Calculated properties

compound; space group; theory; remark; mixing energy relative to Pb2Sn2S3Te and Pb2Sn2Se3Te in the Amm2 structure [meV atom⁻¹]
Pb2Sn2SeS2Te; Amm2; LDA; doubtful: it includes the strain energy of another functional's geometry; 4.984